Simulation summary

Cu2 Sb1 (P4/nmm), structure optimized with r2SCAN by r2SCAN+SOC => ballistic conductance per unit area across the (001) plane 0.540 ×10¹⁵ S/m², ballistic conductance per unit area across the (100) plane 0.670 ×10¹⁵ S/m², ballistic conductance per unit area across the (110) plane 0.658 ×10¹⁵ S/m², ballistic conductance per unit area across the (101) plane 0.628 ×10¹⁵ S/m², ballistic conductance per unit area across the (111) plane 0.635 ×10¹⁵ S/m²
Ba1 Cu1 P1 (P6₃/mmc), structure optimized with r2SCAN by HSE06 (remark: its Fermi surface is small, so slight doping could change this greatly) => ballistic conductance per unit area across the (0001) plane 0.00454 ×10¹⁵ S/m², ballistic conductance per unit area across the (101̄0) plane 0.00688 ×10¹⁵ S/m², ballistic conductance per unit area across the (112̄0) plane 0.00687 ×10¹⁵ S/m², ballistic conductance per unit area across the (101̄1) plane 0.00665 ×10¹⁵ S/m²
Ni3 Ta1 (Pmmn), r²SCAN meta-GGA geometry, axes labelled b, c, a from longest to shortest by r2SCAN+SOC => ballistic conductance per unit area across the (001) plane 0.318 ×10¹⁵ S/m², ballistic conductance per unit area across the (100) plane 0.559 ×10¹⁵ S/m², ballistic conductance per unit area across the (010) plane 0.659 ×10¹⁵ S/m², ballistic conductance per unit area across the (110) plane 0.570 ×10¹⁵ S/m², ballistic conductance per unit area across the (101) plane 0.497 ×10¹⁵ S/m², ballistic conductance per unit area across the (011) plane 0.515 ×10¹⁵ S/m²
Cr1 Ga4 (Im3̄m), structure optimized with r2SCAN by r2SCAN+SOC => ballistic conductance per unit area across the (001) plane 0.0679 ×10¹⁵ S/m², ballistic conductance per unit area across the (110) plane 0.0681 ×10¹⁵ S/m², ballistic conductance per unit area across the (111) plane 0.0700 ×10¹⁵ S/m²
Ag1 Bi1 Ca1 (P6₃/mmc), structure optimized with r2SCAN by r2SCAN (remark: without dispersion, so weakly bound layers or chains may lie too far apart; its Fermi surface is small, so slight doping could change this greatly) => ballistic conductance per unit area across the (0001) plane 0.00917 ×10¹⁵ S/m², ballistic conductance per unit area across the (101̄0) plane 0.0192 ×10¹⁵ S/m², ballistic conductance per unit area across the (112̄0) plane 0.0196 ×10¹⁵ S/m², ballistic conductance per unit area across the (101̄1) plane 0.0177 ×10¹⁵ S/m²
Cs1 Hg2 (Imma), r2SCAN-optimized geometry with lattice parameters a < b < c by HSE06 => ballistic conductance per unit area across the (111) plane 0.266 ×10¹⁵ S/m²
CsCl-type ScAg, structure optimized with r2SCAN by LAK => ballistic conductance per unit area across the (001) plane 0.702 ×10¹⁵ S/m², ballistic conductance per unit area across the (110) plane 0.797 ×10¹⁵ S/m², ballistic conductance per unit area across the (111) plane 0.845 ×10¹⁵ S/m²
Ga2 Ni1 Sc1 (Cmcm), r²SCAN meta-GGA geometry, axes labelled b, c, a from longest to shortest by HSE06 => ballistic conductance per unit area across the (001) plane 0.410 ×10¹⁵ S/m², ballistic conductance per unit area across the (100) plane 0.580 ×10¹⁵ S/m², ballistic conductance per unit area across the (010) plane 0.411 ×10¹⁵ S/m², ballistic conductance per unit area across the (110) plane 0.565 ×10¹⁵ S/m², ballistic conductance per unit area across the (101) plane 0.549 ×10¹⁵ S/m², ballistic conductance per unit area across the (011) plane 0.453 ×10¹⁵ S/m²
A15 Mo₃Ga, structure optimized with r2SCAN by HSE06 => ballistic conductance per unit area across the (001) plane 0.619 ×10¹⁵ S/m², ballistic conductance per unit area across the (110) plane 0.548 ×10¹⁵ S/m², ballistic conductance per unit area across the (111) plane 0.553 ×10¹⁵ S/m²
Ca1 Pd1 Sn2 (Cmcm), r²SCAN meta-GGA geometry, axes labelled b, c, a from longest to shortest by PBEsol => ballistic conductance per unit area across the (001) plane 0.457 ×10¹⁵ S/m², ballistic conductance per unit area across the (100) plane 0.377 ×10¹⁵ S/m², ballistic conductance per unit area across the (010) plane 0.397 ×10¹⁵ S/m², ballistic conductance per unit area across the (110) plane 0.397 ×10¹⁵ S/m², ballistic conductance per unit area across the (101) plane 0.432 ×10¹⁵ S/m², ballistic conductance per unit area across the (011) plane 0.480 ×10¹⁵ S/m²
B2 V3 (P4/mbm) by PBEsol (remark: not checked against measurements) => ballistic conductance per unit area across the (001) plane 0.723 ×10¹⁵ S/m², ballistic conductance per unit area across the (100) plane 0.524 ×10¹⁵ S/m², ballistic conductance per unit area across the (110) plane 0.509 ×10¹⁵ S/m², ballistic conductance per unit area across the (101) plane 0.662 ×10¹⁵ S/m², ballistic conductance per unit area across the (111) plane 0.625 ×10¹⁵ S/m², direction-averaged specific Sharvin conductance 0.573 ×10¹⁵ S/m²
MnP-type PdSi by TASK (remark: not checked against measurements) => ballistic conductance per unit area across the (111) plane 0.555 ×10¹⁵ S/m², direction-averaged specific Sharvin conductance 0.553 ×10¹⁵ S/m²
ScRu6P4 (P-6m2), r2SCAN structure by HSE06 => ballistic conductance per unit area across the (0001) plane 0.603 ×10¹⁵ S/m², ballistic conductance per unit area across the (101̄0) plane 0.215 ×10¹⁵ S/m², ballistic conductance per unit area across the (112̄0) plane 0.217 ×10¹⁵ S/m², ballistic conductance per unit area across the (101̄1) plane 0.521 ×10¹⁵ S/m²
B2 Mo2 Ru1 (Pnnm), geometry optimized at the r²SCAN level, axis convention c < a < b by HSE06 => ballistic conductance per unit area across the (111) plane 0.712 ×10¹⁵ S/m²
MoPt2-type VNi₂, r2SCAN-optimized geometry with lattice parameters a < b < c by HSE06 => ballistic conductance per unit area across the (111) plane 1.35 ×10¹⁵ S/m²
Re1 Si1 Ta1 (Ima2), geometry optimized at the r²SCAN level, axis convention c < a < b by PBEsol => ballistic conductance per unit area across the (001) plane 0.128 ×10¹⁵ S/m², ballistic conductance per unit area across the (100) plane 0.177 ×10¹⁵ S/m², ballistic conductance per unit area across the (010) plane 0.172 ×10¹⁵ S/m², ballistic conductance per unit area across the (110) plane 0.178 ×10¹⁵ S/m², ballistic conductance per unit area across the (101) plane 0.169 ×10¹⁵ S/m², ballistic conductance per unit area across the (011) plane 0.150 ×10¹⁵ S/m²
Pt3 Sc2 Si2 (Pbam), geometry optimized at the r²SCAN level, axis convention c < a < b by LAK => ballistic conductance per unit area across the (111) plane 0.156 ×10¹⁵ S/m²
Cu1 Sn3 Zr5 (P6₃/mcm), structure optimized with r2SCAN by PBEsol => ballistic conductance per unit area across the (0001) plane 0.545 ×10¹⁵ S/m², ballistic conductance per unit area across the (101̄0) plane 0.245 ×10¹⁵ S/m², ballistic conductance per unit area across the (112̄0) plane 0.246 ×10¹⁵ S/m², ballistic conductance per unit area across the (101̄1) plane 0.465 ×10¹⁵ S/m²
Hf5 Sn4 (P6₃/mcm), structure optimized with r2SCAN by LAK => ballistic conductance per unit area across the (0001) plane 0.429 ×10¹⁵ S/m², ballistic conductance per unit area across the (101̄0) plane 0.265 ×10¹⁵ S/m², ballistic conductance per unit area across the (112̄0) plane 0.269 ×10¹⁵ S/m², ballistic conductance per unit area across the (101̄1) plane 0.383 ×10¹⁵ S/m²
Hf2In5 (P4/mbm), r2SCAN structure by LAK => ballistic conductance per unit area across the (001) plane 0.542 ×10¹⁵ S/m², ballistic conductance per unit area across the (100) plane 0.217 ×10¹⁵ S/m², ballistic conductance per unit area across the (110) plane 0.206 ×10¹⁵ S/m², ballistic conductance per unit area across the (101) plane 0.525 ×10¹⁵ S/m², ballistic conductance per unit area across the (111) plane 0.508 ×10¹⁵ S/m²
SrAl2 (Imma), r2SCAN structure, axes a < c < b by r2SCAN => ballistic conductance per unit area across the (111) plane 0.158 ×10¹⁵ S/m²
Cu2 La1 Si2 (I4/mmm), structure optimized with r2SCAN by PBEsol => ballistic conductance per unit area across the (001) plane 0.511 ×10¹⁵ S/m², ballistic conductance per unit area across the (100) plane 0.486 ×10¹⁵ S/m², ballistic conductance per unit area across the (110) plane 0.460 ×10¹⁵ S/m², ballistic conductance per unit area across the (101) plane 0.493 ×10¹⁵ S/m², ballistic conductance per unit area across the (111) plane 0.469 ×10¹⁵ S/m²
Ca7 Ni4 Sn13 (P4/m), structure optimized with r2SCAN by r2SCAN => ballistic conductance per unit area across the (001) plane 0.366 ×10¹⁵ S/m², ballistic conductance per unit area across the (100) plane 0.191 ×10¹⁵ S/m², ballistic conductance per unit area across the (110) plane 0.191 ×10¹⁵ S/m², ballistic conductance per unit area across the (101) plane 0.351 ×10¹⁵ S/m², ballistic conductance per unit area across the (111) plane 0.339 ×10¹⁵ S/m²
Al2 Hf6 Pt1 (P6̄2m), structure optimized with r2SCAN by HSE06 => ballistic conductance per unit area across the (0001) plane 0.903 ×10¹⁵ S/m², ballistic conductance per unit area across the (101̄0) plane 0.205 ×10¹⁵ S/m², ballistic conductance per unit area across the (112̄0) plane 0.206 ×10¹⁵ S/m², ballistic conductance per unit area across the (101̄1) plane 0.817 ×10¹⁵ S/m²
Cu7Cd4As (Pnnm), r2SCAN structure, axes c < a < b by PBEsol => ballistic conductance per unit area across the (111) plane 0.452 ×10¹⁵ S/m²
B2 Ca1 Ir2 (Fddd), r2SCAN-optimized geometry with lattice parameters a < b < c by r2SCAN => ballistic conductance per unit area across the (111) plane 0.182 ×10¹⁵ S/m²
Y3Ni7B2 (P63/mmc), r2SCAN structure by r2SCAN+SOC => ballistic conductance per unit area across the (0001) plane 0.387 ×10¹⁵ S/m², ballistic conductance per unit area across the (101̄0) plane 0.353 ×10¹⁵ S/m², ballistic conductance per unit area across the (112̄0) plane 0.354 ×10¹⁵ S/m², ballistic conductance per unit area across the (101̄1) plane 0.367 ×10¹⁵ S/m²
SrNi5P3 (Cmcm), r2SCAN structure, axes a < c < b by LAK => ballistic conductance per unit area across the (111) plane 0.416 ×10¹⁵ S/m²
La1 Rh3 Si2 (P6/mmm), structure optimized with r2SCAN by r2SCAN => ballistic conductance per unit area across the (0001) plane 0.673 ×10¹⁵ S/m², ballistic conductance per unit area across the (101̄0) plane 0.238 ×10¹⁵ S/m², ballistic conductance per unit area across the (112̄0) plane 0.239 ×10¹⁵ S/m², ballistic conductance per unit area across the (101̄1) plane 0.571 ×10¹⁵ S/m²
Ba1 Cu1 Sn2 (Cmcm), geometry optimized at the r²SCAN level, axis convention c < a < b by PBEsol => ballistic conductance per unit area across the (001) plane 0.467 ×10¹⁵ S/m², ballistic conductance per unit area across the (100) plane 0.433 ×10¹⁵ S/m², ballistic conductance per unit area across the (010) plane 0.230 ×10¹⁵ S/m², ballistic conductance per unit area across the (110) plane 0.433 ×10¹⁵ S/m², ballistic conductance per unit area across the (101) plane 0.424 ×10¹⁵ S/m², ballistic conductance per unit area across the (011) plane 0.462 ×10¹⁵ S/m²
Cu2 La1 Sn2 (P4/nmm), structure optimized with r2SCAN by r2SCAN+SOC => ballistic conductance per unit area across the (001) plane 0.314 ×10¹⁵ S/m², ballistic conductance per unit area across the (100) plane 0.461 ×10¹⁵ S/m², ballistic conductance per unit area across the (110) plane 0.446 ×10¹⁵ S/m², ballistic conductance per unit area across the (101) plane 0.451 ×10¹⁵ S/m², ballistic conductance per unit area across the (111) plane 0.440 ×10¹⁵ S/m²
Ag1 Sb1 Te2 (P4/mmm), structure optimized with r2SCAN by LAK (remark: without dispersion, so weakly bound layers or chains may lie too far apart; the lattice has imaginary phonons at 295 K in one or more functionals) => ballistic conductance per unit area across the (001) plane 0.262 ×10¹⁵ S/m², ballistic conductance per unit area across the (100) plane 0.416 ×10¹⁵ S/m², ballistic conductance per unit area across the (110) plane 0.365 ×10¹⁵ S/m², ballistic conductance per unit area across the (101) plane 0.405 ×10¹⁵ S/m², ballistic conductance per unit area across the (111) plane 0.383 ×10¹⁵ S/m²